With r²SCAN, we obtain for a neutral Al-on-Hf antisite in Hf2IrAl8 [P4/mmm] (33-atom cell, from the pure elements) a formation energy of 2.11 eV.
Calculations on a neutral Na vacancy in NaAsS2 [Cc] (32-atom cell, from the pure elements) with PBEsol yield a formation energy of 3.47 eV.
Calculations on the neutral arsenic vacancy (site 3 of 3) in Ca2Cu3NiAs4 [P-4m2, tetragonal] (30 atoms per supercell, pure elements as reference) with r²SCAN yield a formation energy of 3.30 eV.
Calculations on the neutral nickel vacancy (next to 1 Cu and 11 Ni) in Ni8Cu [I4/mmm, tetragonal] (27-atom cell, Ni-rich growth conditions) with SevenNet-0 (machine-learned potential) yield a formation energy of 1.21 eV.